Calculated properties

PBEsol gives Au$_2$TiAl [Fm$\bar{3}$m] (remark: not checked against measurements; the lattice has imaginary phonons at 295 K in one or more functionals) a ballistic conductance per area (across the (001) plane) of 0.592 ×10¹⁵ S/m², a ballistic conductance per area (across the (110) plane) of 0.613 ×10¹⁵ S/m², a ballistic conductance per area (across the (111) plane) of 0.646 ×10¹⁵ S/m² and a ballistic conductance per area (mean over all planes) of 0.618 ×10¹⁵ S/m².
HSE06 gives the F_O defect in a-Ga-Zn-O (Ga/Zn = 1/5) (at an O site originally bonded to Ga at 1.82 Å, Zn at 1.94 Å, Zn at 2.07 Å, Zn at 2.11 Å) (remark: a learned potential made the glass; not checked against measurements; one site in one model; the ion has left its site, so it's more like an interstitial near a neutral vacancy) a transition level below conduction band (+1/-1) of -0.55 eV.
PBE0-D3(BJ)/SMD//B3LYP-D4 with no outer waters gives 1:1 complex formation in water (SiF$_3$(OH)(H$_2$O) + HF ⇄ SiF$_4$(H$_2$O)$_2$) (remark: not checked against measurements, and ωB97M-V/SMD's mean absolute error on binding constants is 8.1 log units) a log10 of the equilibrium constant at 25 °C of 4.0.
harmonic transition-state theory on r²SCAN+rVV10//rev-vdW-DF2 predicts that the elementary step AlH(CH$_3$)$_2$* → AlH(CH$_3$)* + CH$_3$* over the Al/Ni termination of NiAl(110) after deposition of 12.8 Al atoms per nm² (0.94 nm² cell) (remark: the same calculation in rev-vdW-DF2 missed its lab check on clean surfaces' barriers; an adsorbed state may be short-lived; the surface itself rearranges) has a log10 of the backward rate constant in s⁻¹ (300 °C, per site at unit coverages) of 9.2.
a collision-limit estimate on r²SCAN-D4//PBE0-D3(BJ) predicts that the gas-phase reaction ZnEtCl → ZnEt + Cl (remark: not checked against measurements) has a log10 of an upper bound on the high-pressure rate constant in s⁻¹ (200 °C) of -32.6, a log10 of an upper bound on the high-pressure rate constant in s⁻¹ (300 °C) of -24.0 and a log10 of an upper bound on the high-pressure rate constant in s⁻¹ (400 °C) of -17.9.
r²SCAN-D4//ωB97X-D3(BJ) predicts that the gas-phase dissociative ionization e⁻ + EtOH → C2H5⁺ + OH + 2 e⁻ (parent molecule: ethanol) has a thermochemical threshold energy at 0 K of 11.96 eV.
r²SCAN+rVV10 gives a loss peak (mostly the Ge-H stretch of GeH bonded to three Ge) in the infrared difference spectrum (after less before, reacting groups only, field normal to the surface, 20 cm-1 line width) of the step AsH3(g) → AsH2* + H* (at two bonded surface atoms (bare Ge and bare Ge)) on Ge(110) covered with hydrogen except at the reacting site (1.4 nm² cell) (remark: not checked against measurements; this method's intensities are noisy on Si and Ge, and weak ones by twofold or more; the product may have lower forms) an infrared intensity lost (per cell, as that of one line of the same height) of 11 km/mol.
rev-vdW-DF2//r²SCAN+rVV10 gives the reaction Hf(HCOO)3* + F* → Hf vacancy + HfF(HCOO)3(g) at a top Hf atom (originally bonded to 6 F) on HfF4(100) (1.52 nm² cell) (remark: not checked against measurements) a desorption energy of the etch product of 4.08 eV.
PBE0-D3(BJ)//ωB97X-D3(BJ) gives gaseous Al(MeCp)Me2 (name: dimethyl(methylcyclopentadienyl)aluminium) (remark: not checked against measurements; the ion is at best metastable) an adiabatic electron affinity (the anion is rearranged) of 0.05 eV and an anion vertical detachment energy (the anion is rearranged) of 1.12 eV.
r2SCAN gives near-interfacial V_O defect with one F atom added, a-Al$_2$O$_3$ on a-InGaZnO$_4$ (2.5 Å into the amorphous InGaZnO4 from interface 2) (remark: one site in one model; includes a wider rearrangement of the stack; not checked against measurements) a binding energy (positive if bound) relative to interstitial F 6.3 Å into the amorphous InGaZnO4 (Fermi level at the CBM of amorphous InGaZnO4) of 1.46 eV.
ωB97M-V//ωB97X-D3(BJ) predicts that the gas-phase dissociation TeO2Br2⁺ → TeOBr2⁺ + O (remark: not checked against measurements; unsure, as CCSD(T) disagrees) has a dissociation energy at 0 K of 1.20 eV.
DD-r²SCAN predicts that N on O's site in wurtzite ZnO [P63mc] (net spin 2 μB at charge +3 and 1 μB at charge +2) (remark: one charge is never the lowest (negative U)) has a transition level above valence band (+3/+2) of 1.30 eV and a transition level below conduction band (+3/+2) of 2.05 eV.
PW6B95-D3(BJ)//ωB97X-D3(BJ) gives the reactant complex of the gas-phase reaction Si(CH3)3(NHSi(CH3)3) + HOSiH2OSiH2OH → Si(CH3)3(OSiH2OSiH2OH) + Si(CH3)3(NH2) (singlet; second reactant: a molecular model of a pair of neighbouring silanols; surface modeled: silica) (remark: not checked against measurements) an enthalpy at 298 K relative to the separated reactants of -45.2 kJ/mol.
r²SCAN+SOC predicts that Sc$_2$Pt$_3$Si$_2$ [Pbam] (r2SCAN structure, axes c < a < b) has a ballistic conductance per area (across the (001) plane) of 0.178 ×10¹⁵ S/m², a ballistic conductance per area (across the (100) plane) of 0.0786 ×10¹⁵ S/m², a ballistic conductance per area (across the (010) plane) of 0.137 ×10¹⁵ S/m², a ballistic conductance per area (across the (110) plane) of 0.106 ×10¹⁵ S/m², a ballistic conductance per area (across the (101) plane) of 0.158 ×10¹⁵ S/m² and a ballistic conductance per area (across the (011) plane) of 0.176 ×10¹⁵ S/m².
ωB97M-V/SMD//B3LYP-D4 with 12 explicit outer waters predicts that [CuF$_2$(H$_2$O)$_4$](aq) (octahedral, doublet) (remark: a structure keeps a stray imaginary mode) has a total intrinsic atomic orbital charge on the outer waters of 0.07 e.
PBE0-D3(BJ) gives the gas-phase reaction Ni(CH2CHCH2)Cp → Ni + cyclo[CH(CH2CHCH2)CHCHCHCH] (remark: not checked against measurements; a ground state's spin is unsure) a reaction enthalpy at 298 K of 327.2 kJ/mol and a reaction entropy at 298 K and 1 bar of 160 J/(mol K).